Computed values

gas-phase reaction TiF4(C2H4) → TiF4 + C2H4 / CCSD(T)//PBE0-D3(BJ) (remark: not checked against measurements; a ligand is only loosely held) / bond dissociation energy at 298 K (as an enthalpy): 15.0 kJ/mol
gas-phase reaction AlMe2Et → AlMe2 + Et / r2SCAN-D4//PBE0-D3(BJ) (remark: not checked against measurements) / bond dissociation energy at 298 K (as an enthalpy): 291.5 kJ/mol
the gas-phase reaction GeCp2 → GeCp + Cp / ωB97M(2)//PBE0-D3(BJ) (remark: not checked against measurements) / bond dissociation energy at 298 K (as an enthalpy): 286.0 kJ/mol
gas-phase reaction TaCl4(SMe) → TaCl4 + SMe / CCSD(T)//PBE0-D3(BJ) (remark: not checked against measurements) / bond dissociation energy at 298 K (as an enthalpy): 266.3 kJ/mol
the gas-phase reaction TaF4(NMe2) → TaF4 + NMe2 / r2SCAN-D4//PBE0-D3(BJ) (remark: not checked against measurements) / bond dissociation energy at 298 K (as an enthalpy): 340.5 kJ/mol
gas-phase reaction AsH2Br → AsH2 + Br / r2SCAN-D4//PBE0-D3(BJ) / bond dissociation energy at 298 K (as an enthalpy): 255.5 kJ/mol
gas-phase reaction Pb(NH2)4 → Pb(NH2)3 + NH2 / ωB97M(2)//PBE0-D3(BJ) (remark: not checked against measurements) / bond dissociation energy at 298 K (as an enthalpy): 211.1 kJ/mol
the gas-phase reaction AlCl2(OSiMe3) → AlCl2 + OSiMe3 / PBE0-D3(BJ) (remark: not checked against measurements) / bond dissociation energy at 298 K (as an enthalpy): 526.6 kJ/mol / entropy change of the reaction at 298 K and 1 bar: 177 J/(mol K)
gas-phase reaction SnH3(SMe) → SnH3 + SMe / ωB97M(2)//PBE0-D3(BJ) (remark: not checked against measurements) / bond dissociation energy at 298 K (as an enthalpy): 285.9 kJ/mol
gas-phase reaction SiMe3(CF3) → SiMe3 + CF3 / ωB97M-V//PBE0-D3(BJ) / bond dissociation energy at 298 K (as an enthalpy): 402.9 kJ/mol / Gibbs energy change on reaction at 298 K and 1 bar: 348 kJ/mol / Gibbs energy change on reaction at 500 K and 1 bar: 310 kJ/mol / Gibbs energy change on reaction at 700 K and 1 bar: 273 kJ/mol
gas-phase reaction SnMe → Sn + Me / r2SCAN-D4//PBE0-D3(BJ) (remark: spin-orbit coupling is treated only roughly) / bond dissociation energy at 298 K (as an enthalpy): 195.5 kJ/mol
gas-phase reaction Sn(GeH3)Cl3 → SnCl3 + GeH3 / ωB97M(2)//PBE0-D3(BJ) / bond dissociation energy at 298 K (as an enthalpy): 264.8 kJ/mol
gas-phase reaction Ni(C2Me2)(CO)3 → Ni(C2Me2)(CO)2 + CO, C2Me2: 2-butyne / r2SCAN-D4//PBE0-D3(BJ) (remark: this method missed its lab check) / bond dissociation energy at 298 K (as an enthalpy): 63.9 kJ/mol
gas-phase reaction SiCl3Br → SiCl2Br + Cl / PBE0-D3(BJ) / bond dissociation energy at 298 K (as an enthalpy): 437.6 kJ/mol / entropy change of the reaction at 298 K and 1 bar: 151 J/(mol K)
gas-phase reaction BF3 → BF2 + F / ωB97M(2)//PBE0-D3(BJ) (remark: not checked against measurements) / bond dissociation energy at 298 K (as an enthalpy): 705.4 kJ/mol
gas-phase reaction GeMe3(NEtMe) → GeMe2(NEtMe) + Me / PBE0-D3(BJ) / bond dissociation energy at 298 K (as an enthalpy): 311.0 kJ/mol / entropy change of the reaction at 298 K and 1 bar: 164 J/(mol K)